First-principles data

compound; system; theory; remark; result
wet-etch step in which HF in water breaks the Si-O bond of the SiO2 cluster model Si(OH)3-OSi(OH)3; 1 M etchant, 3 more waters treated explicitly, associative channel; PBE0-D3(BJ)/SMD//B3LYP-D4; "this method missed its lab check; the change with temperature is unreliable"; log10 of the Eyring rate per bond in s⁻¹ (80 °C, 1 mol/L of etchant) 3.0
the aqueous cleavage of the Si-N bond of SiF3-NHSiH3 (a cluster model of silicon nitride) by H3PO4 with H3O⁺; 3 further explicit waters, etchant at 1 mol/L, its parts already together, associative path; r2SCAN-D4/SMD//B3LYP-D4; "this method missed its lab check; the change with temperature is unreliable; ωB97M-V's Si-N barriers are far below those from measured etch rates"; "log10 of the Eyring rate per bond in s⁻¹ (80 °C, 1 mol/L of preassociated etchant) 5.1; log10 of the Eyring rate per bond in s⁻¹ (160 °C, 1 mol/L of preassociated etchant) 6.7"
Si–O bond-breaking step in the wet etching of SiO2 (modeled by the Si(OH)2F-OSiH3 cluster) by aqueous HO2⁻ with retention of the etchant's O–O bond; 1 M etchant, 3 more waters treated explicitly, associative channel; r2SCAN-D4/SMD//B3LYP-D4; "this method missed its lab check; the change with temperature is unreliable"; log10 of the Eyring rate per bond in s⁻¹ (80 °C, 1 mol/L of etchant) 3.5
aqueous-phase reaction of HF2⁻ and NH4⁺ with the silicon cluster model SiH(SiH3)2-SiH3 that breaks the Si–Si bond; 3 additional explicit water molecules, 1 M preassociated etchant, associative pathway; r2SCAN-D4/SMD//B3LYP-D4; "this method missed its lab check; the change with temperature is unreliable"; log10 of the Eyring rate per bond in s⁻¹ (80 °C, 1 mol/L of preassociated etchant) -6.5
reaction in which HO2⁻ in water oxidizes the silicon–silicon bond of the Si model cluster Si(SiH3)2(OH)-SiH3; 1 further explicit water, etchant at 1 mol/L, multistep oxidation; LC-ωPBE-D3(BJ)/SMD//B3LYP-D4; "this method missed its lab check; the change with temperature is unreliable; with so few waters the separated reactants lie too high, so the etchant seems too reactive"; log10 of the Eyring rate per bond in s⁻¹ (80 °C, 1 mol/L of etchant) 8.2
hydrolytic cleavage of the indium–oxygen bond of the In2O3 model compound In(OH)F(H2O)-OIn(OH)2(H2O) by H2O in an aqueous medium; 3 extra explicit H2O, pure water, hydrolysis reaction; r2SCAN-D4/SMD//B3LYP-D4; "this method missed its lab check; the change with temperature is unreliable; the metal has fewer neighbors than in many solids, so may react far more easily than its film; the metal may hold too few waters; ωB97M-V's barriers on metals are below measured ones; forms with a further bridge, which can be much lower, were left out"; "log10 of the Eyring rate per bond in s⁻¹ (80 °C, in pure water) 6.3; log10 of the Eyring rate per bond in s⁻¹ (160 °C, in pure water) 7.4"
aqueous reaction of H3PO4 with Si(NHSiH3)2(NH2)–NHSiH3 (a molecular model of silicon nitride) to cleave the Si–N linkage; 1 M etchant, 3 more waters treated explicitly, associative channel; PBE0-D3(BJ)/SMD//B3LYP-D4; "this method missed its lab check; the change with temperature is unreliable; ωB97M-V's Si-N barriers are far below those from measured etch rates"; "log10 of the Eyring rate per bond in s⁻¹ (80 °C, 1 mol/L of etchant) 6.9; log10 of the Eyring rate per bond in s⁻¹ (160 °C, 1 mol/L of etchant) 7.1"
the aqueous cleavage of the Al-Sb bond of Al(OH)2(H2O)-SbH2 (a cluster model of AlSb) by water; 3 further explicit waters, in pure water, hydrolysis; PBE0-D3(BJ)/SMD//B3LYP-D4; "this method missed its lab check; the change with temperature is unreliable; the metal has fewer neighbors than in many solids, so may react far more easily than its film; the metal may hold too few waters; ωB97M-V's barriers on metals are below measured ones"; "log10 of the Eyring rate per bond in s⁻¹ (80 °C, in pure water) 8.7; log10 of the Eyring rate per bond in s⁻¹ (160 °C, in pure water) 9.0"
Si–O bond-breaking step in the wet etching of SiO2 (modeled by the Si(OSiH3)2(OH)-OSiH3 cluster) by aqueous HO2⁻ with retention of the etchant's O–O bond; 1 M etchant, 3 more waters treated explicitly, associative channel; ωB97M-V/C-PCM//B3LYP-D4; "this method missed its lab check; the change with temperature is unreliable"; log10 of the Eyring rate per bond in s⁻¹ (80 °C, 1 mol/L of etchant) 3.5
aqueous GeH2(OH)-TeGeH3 + OH⁻ reaction (Ge–Te cleavage, GeTe cluster model); direct mechanism with no adduct intermediate, 3 additional explicit waters, etchant concentration 1 mol/L; PBE0-D3(BJ)/SMD//B3LYP-D4; "this method missed its lab check; the change with temperature is unreliable"; log10 of the Eyring rate per bond in s⁻¹ (80 °C, 1 mol/L of etchant) 4.1
aqueous cleavage of the Si-Si bond of SiH-Si at a corner of a ten-atom cage cut from silicon and capped with H, as on a (111) face (a cluster model of silicon) by F⁻; 1 M etchant, 3 more waters treated explicitly, associative channel; LC-ωPBE-D3(BJ)/SMD//B3LYP-D4; "this method missed its lab check; the change with temperature is unreliable"; log10 of the Eyring rate per bond in s⁻¹ (80 °C, 1 mol/L of etchant) -8.3
aqueous cleavage of the Si-C bond of Si(OH)3-CH2SiH3 (a cluster model of SiC or SiCO) by F⁻ with NH4⁺; 3 additional explicit water molecules, 1 M preassociated etchant, associative pathway; PBE0-D3(BJ)/SMD//B3LYP-D4; "this method missed its lab check; the change with temperature is unreliable"; log10 of the Eyring rate per bond in s⁻¹ (80 °C, 1 mol/L of preassociated etchant) -8.6
aqueous reaction of H2SO4 with Si(NH2)2(OH)–NHSiH3 (a molecular model of silicon nitride) to cleave the Si–N linkage; 3 additional explicit water molecules, 1 M preassociated etchant, associative pathway; ωB97M-V/C-PCM//B3LYP-D4; "this method missed its lab check; the change with temperature is unreliable; probably overstates the barrier, as another protonated group would leave first; ωB97M-V's Si-N barriers are far below those from measured etch rates"; "log10 of the Eyring rate per bond in s⁻¹ (80 °C, 1 mol/L of preassociated etchant) 6.1; log10 of the Eyring rate per bond in s⁻¹ (160 °C, 1 mol/L of preassociated etchant) 7.3"
oxidative attack of aqueous H2O2, accompanied by the F⁻ ion, on the Ge–Si bond of the SiGe model cluster Ge(SiH3)(OH)2-SiH3; microsolvated by 3 additional waters, 1 M etchant with its components preassociated, oxidation via a stepwise route; r2SCAN-D4/SMD//B3LYP-D4; "this method missed its lab check; the change with temperature is unreliable; ωB97M-V's barriers for Ge and SiGe are far above those from measured etch rates"; log10 of the Eyring rate per bond in s⁻¹ (80 °C, 1 mol/L of preassociated etchant) 3.0
wet-etch step in which HF in water breaks the Sn-O bond of the SnO2 cluster model Sn(OH)2F-OSn(OH)3; 3 added explicit waters, c(etchant) = 1 mol/L, via initial addition of the new group to the metal; PBE0-D3(BJ)/SMD//B3LYP-D4; "this method missed its lab check; the change with temperature is unreliable; rough, as its top isn't a saddle; the metal has fewer neighbors than in many solids, so may react far more easily than its film; the metal may hold too few waters; ωB97M-V's barriers on metals are below measured ones; forms with a further bridge, which can be much lower, were left out"; log10 of the Eyring rate per bond in s⁻¹ (80 °C, 1 mol/L of etchant) 5.0
Si–N bond cleavage by aqueous H2F3⁻ in the silicon nitride cluster model SiF3-N(SiH3)2; 1 M etchant, 3 more waters treated explicitly, associative channel; PBE0-D3(BJ)/SMD//B3LYP-D4; "this method missed its lab check; the change with temperature is unreliable; ωB97M-V's Si-N barriers are far below those from measured etch rates"; log10 of the Eyring rate per bond in s⁻¹ (80 °C, 1 mol/L of etchant) 5.4
aqueous cleavage of the Ge-O bond of GeH(GeH3)2-OH (a cluster model of germanium) by H2O2 (keeping its O-O bond); 1 M etchant, 3 more waters treated explicitly, associative channel; r2SCAN-D4/SMD//B3LYP-D4; "this method missed its lab check; the change with temperature is unreliable"; log10 of the Eyring rate per bond in s⁻¹ (80 °C, 1 mol/L of etchant) -0.6
Ge–H bond cleavage by H2O in the Ge(SiH3)2(OH)–H cluster model of SiGe in aqueous solution; 3 additional explicit water molecules, pure water, direct pathway without an adduct; LC-ωPBE-D3(BJ)/SMD//B3LYP-D4; "this method missed its lab check; the change with temperature is unreliable; ωB97M-V's barriers for Ge and SiGe are far above those from measured etch rates"; "log10 of the Eyring rate per bond in s⁻¹ (80 °C, in pure water) -13.1; log10 of the Eyring rate per bond in s⁻¹ (160 °C, in pure water) -9.8"
aqueous cleavage of the Si-O bond of Si(CH3)2-O in the ring Si(CH3)2O(SiH2O)2 (a cluster model of a low-k organosilicate) by HF; 1 M etchant, 3 more waters treated explicitly, associative channel; ωB97M-V/C-PCM//B3LYP-D4; "this method missed its lab check; the change with temperature is unreliable"; log10 of the Eyring rate per bond in s⁻¹ (80 °C, 1 mol/L of etchant) -3.9
water attack on the SiN_x model cluster Si(NH2)3-NH2 in the aqueous phase with rupture of the Si–N bond; associative route in pure H₂O, 3 explicit waters in addition to the reactants; ωB97M-V/C-PCM//B3LYP-D4; "this method missed its lab check; the change with temperature is unreliable; ωB97M-V's Si-N barriers are far below those from measured etch rates"; "log10 of the Eyring rate per bond in s⁻¹ (80 °C, in pure water) 0.0; log10 of the Eyring rate per bond in s⁻¹ (160 °C, in pure water) 0.9"
the aqueous oxidation of the Ge-H bond of Ge(SiH3)2F-H (a cluster model of SiGe) by peracetic acid; 3 further explicit waters, etchant at 1 mol/L, multistep oxidation; LC-ωPBE-D3(BJ)/SMD//B3LYP-D4; "this method missed its lab check; the change with temperature is unreliable; B3LYP-D4 and ωB97M-V disagree, so the saddle may be misplaced; ωB97M-V's barriers for Ge and SiGe are far above those from measured etch rates"; log10 of the Eyring rate per bond in s⁻¹ (80 °C, 1 mol/L of etchant) -10.5
the aqueous cleavage of the Si-O bond of Si(OH)3-OSi(OH)3 (a cluster model of SiO2) by HF2⁻; 6 further explicit waters, etchant at 1 mol/L, associative path; r2SCAN-D4/SMD//B3LYP-D4; "this method missed its lab check; the change with temperature is unreliable"; log10 of the Eyring rate per bond in s⁻¹ (80 °C, 1 mol/L of etchant) 5.9
Si-Br scission by OH⁻ (aq., SiH2(SiH3)-Br cluster for post-halogen-etch Si); direct mechanism with no adduct intermediate, 3 additional explicit waters, etchant concentration 1 mol/L; PBE0-D3(BJ)/SMD//B3LYP-D4; "this method missed its lab check; the change with temperature is unreliable; rough, as its top isn't a saddle"; log10 of the Eyring rate per bond in s⁻¹ (80 °C, 1 mol/L of etchant) 6.7
wet-etch step in which HCl in water breaks the Al-N bond of the AlN cluster model Al(OH)2(H2O)-NHAl(OH)2(H2O); microsolvated by 3 additional H2O, c(preassociated etchant) = 1 mol/L, entering ligand first adds to the metal center; PBE0-D3(BJ)/SMD//B3LYP-D4; "this method missed its lab check; the change with temperature is unreliable; the metal has fewer neighbors than in many solids, so may react far more easily than its film; the metal may hold too few waters; ωB97M-V's barriers on metals are below measured ones; forms with a further bridge, which can be much lower, were left out"; log10 of the Eyring rate per bond in s⁻¹ (80 °C, 1 mol/L of preassociated etchant) 5.4
bond-breaking attack by aqueous HF2⁻, with NH4⁺ present, on the Si–O bond of the low-k SiOCH model cluster Si(OSiH3)2(CH3)–OSiH3; 3 additional explicit water molecules, 1 M preassociated etchant, associative pathway; r2SCAN-D4/SMD//B3LYP-D4; "this method missed its lab check; the change with temperature is unreliable"; log10 of the Eyring rate per bond in s⁻¹ (80 °C, 1 mol/L of preassociated etchant) 1.8
the aqueous oxidation of the Si-Ge bond of SiH(GeH3)2-GeH3 (a cluster model of SiGe) by peracetic acid; 3 further explicit waters, etchant at 1 mol/L, multistep oxidation; r2SCAN-D4/SMD//B3LYP-D4; "this method missed its lab check; the change with temperature is unreliable; ωB97M-V's barriers for Ge and SiGe are far above those from measured etch rates"; log10 of the Eyring rate per bond in s⁻¹ (80 °C, 1 mol/L of etchant) -1.2
Ge-Ge bond cleavage by F⁻ in the germanium cluster model GeHF2-GeH3 in water; 1 M etchant, 3 more waters treated explicitly, associative channel; ωB97M-V/C-PCM//B3LYP-D4; "this method missed its lab check; the change with temperature is unreliable; B3LYP-D4 and ωB97M-V disagree, so the saddle may be misplaced; ωB97M-V's barriers for Ge and SiGe are far above those from measured etch rates"; log10 of the Eyring rate per bond in s⁻¹ (80 °C, 1 mol/L of etchant) -4.4
aqueous cleavage of the Sn-O bond of Sn(OH)3-OGa(OH)2(H2O) (a cluster model of an oxide of In, Ga, Zn or Sn, such as IGZO or ITO) by H2O2 (keeping its O-O bond); 3 added explicit waters, c(etchant) = 1 mol/L, via initial addition of the new group to the metal; ωB97M-V/C-PCM//B3LYP-D4; "this method missed its lab check; the change with temperature is unreliable; the metal has fewer neighbors than in many solids, so may react far more easily than its film; the metal may hold too few waters; ωB97M-V's barriers on metals are below measured ones; forms with a further bridge, which can be much lower, were left out"; log10 of the Eyring rate per bond in s⁻¹ (80 °C, 1 mol/L of etchant) 2.9
Si–N bond cleavage in Si(NH2)3-NHSiH3 (a silicon nitride cluster model) by OH⁻ with N(CH3)4⁺ in aqueous solution; 3 additional explicit water molecules, 1 M preassociated etchant, associative pathway; LC-ωPBE-D3(BJ)/SMD//B3LYP-D4; "this method missed its lab check; the change with temperature is unreliable; ωB97M-V's Si-N barriers are far below those from measured etch rates"; log10 of the Eyring rate per bond in s⁻¹ (80 °C, 1 mol/L of preassociated etchant) 0.2
the aqueous cleavage of the Si-Si bond of SiH2-Si on an edge of a ten-atom cage cut from silicon and capped with H, as on a (100) face (a cluster model of silicon) by F⁻; 3 further explicit waters, etchant at 1 mol/L, direct path with no adduct; LC-ωPBE-D3(BJ)/SMD//B3LYP-D4; "this method missed its lab check; the change with temperature is unreliable"; log10 of the Eyring rate per bond in s⁻¹ (80 °C, 1 mol/L of etchant) -6.1
Si–N bond cleavage in Si(NHSiH3)2(OH)-NHSiH3 (a silicon nitride cluster model) by HF2⁻ with NH4⁺ in aqueous solution; 3 additional explicit water molecules, 1 M preassociated etchant, associative pathway; r2SCAN-D4/SMD//B3LYP-D4; "this method missed its lab check; the change with temperature is unreliable; ωB97M-V's Si-N barriers are far below those from measured etch rates"; log10 of the Eyring rate per bond in s⁻¹ (80 °C, 1 mol/L of preassociated etchant) 3.5
Si–H oxidation in Si(GeH3)F2–H (SiGe cluster model) by H2O2(aq); microsolvated by 3 additional H2O, c(etchant) = 1 mol/L, oxidation in multiple steps; LC-ωPBE-D3(BJ)/SMD//B3LYP-D4; "this method missed its lab check; the change with temperature is unreliable"; log10 of the Eyring rate per bond in s⁻¹ (80 °C, 1 mol/L of etchant) -5.3